First-principles data

compound & symmetry & system & method & remark & result \\
\hline
Ti5SnN6 & C2/m & Pb substituting for Ti (site 1 of 3), 1 in 10 & MACE-MPA-0 (machine-learned potential) & doubtful: it relaxed to a cell whose proportions differ from the given one's by over 8% & substitution energy 6.00 eV \\
monoclinic W3ReS6Se2 & Cm & P substitutional on Se (next to 2 Re and 1 W), 25% P & PBE+D3(BJ) & - & unit cell dimension a 12.34 Å; unit-cell edge length b 3.175 Å; c-axis lattice parameter 10.94 Å; average of the 3 shortest interatomic distances from the doping site 2.422 Å; relative change in mean atomic volume -0.600 % \\